Q: What does r2SCAN+rVV10 give for Zn₇Sb₂ [R-3m]?
A: The mean atomic volume is 19.0 Å^3/atom.

Q: What does r²SCAN give for Pd₉Al₁₆ [Fm-3m]?
A: The mean atomic volume is 16.6 Å^3/atom.

Q: What does r²SCAN give for Lu₄RuOs [Cmmm]?
A: The mean atomic volume is 22.9 Å^3/atom.

Task: estimate the r2SCAN+rVV10 result for La₄N₂S₃ [Pnnm].
Answer: mean atomic volume 23.3 Å^3/atom

Q: What does r²SCAN give for Eu₃SiO₅ [P4/ncc]?
A: The mean atomic volume is 14.1 Å^3/atom.

Q: What does GGA-PBEsol give for Au₄TlPbSb₂ [Pm]?
A: The mean atomic volume is 24.3 Å^3/atom.

Task: estimate the r²SCAN result for SrNi5P3 [Cmcm].
Answer: mean atomic volume 13.4 Å^3/atom

Task: estimate the r²SCAN result for Hg₂Sb₄O₅Br₄ [P2₁/c].
Answer: mean atomic volume 26.0 Å^3/atom

Q: What does GGA-PBEsol give for arsenopyrite-type OsAsS?
A: The mean atomic volume is 16.1 Å^3/atom.

Q: What does r²SCAN give for CeThRu₄B₄ [F222]?
A: The mean atomic volume is 14.8 Å^3/atom.

Task: estimate the HSE result for AgBiAs₂S₆ [P312].
Answer: mean atomic volume 28.3 Å^3/atom

Task: estimate the r²SCAN result for LaAgGa [I4₁md].
Answer: mean atomic volume 25.1 Å^3/atom